Calculated properties

[r²SCAN on r²SCAN+rVV10 geometries] bare Ru(0001), surface Ru atom (bonded to 9 Ru, and to O and C of the adsorbate; level with the adsorbate-free surface's top heavy atom) beside reacted RuCpEt(CO)2 (split into C8H10ORu (on Ru) and CO (on Ru)), coverage 0.99 per nm² (remark: other products may be lower): Bader charge on Ru in the ground state = 0.13 e, final-state Bader charge of Ru, including the core-hole charge = -0.16 e
[scalar-relativistic r²SCAN] Ne + Pb system (two neutral atoms in free space), most stable electronic state found within the spin-unrestricted approach: N↑ − N↓ at 1.2 Å separation = 2, N↑ − N↓ at 1.3 Å separation = 2, N↑ − N↓ at 1.4 Å separation = 2, N↑ − N↓ at 1.5 Å separation = 2, N↑ − N↓ at 1.6 Å separation = 2, N↑ − N↓ at 1.8 Å separation = 2
[RPBE//r²SCAN+rVV10] (0001)-oriented α-Al₂O₃ with a hydroxylated surface, 15.3 bridge-bonded OH per nm², reaction O-H* + Al(OiPr)3 → O-Al(OiPr)2* + iPrOH (first ligand exchange), A = 1.37 nm² per surface cell (remark: r2SCAN+rVV10 missed its lab check on barriers; other bonds change too): Ea,overall incl. desorption (largest energy increase from any state to a later one) = 0.46 eV
[RPBE-D3//r²SCAN+rVV10] SiHCl₃ on hydroxylated monoclinic ZrO₂(-111) with 4.5 bridging OH per nm², coverage 0.75 per nm², reacted: split into SiHCl2 (on O and Zr) and Cl (on Zr), 1 Si-Cl bond opened (remark: not checked against measurements; other products may be lower): E_ads for reactive adsorption from the gas phase (negative if exothermic) = -1.66 eV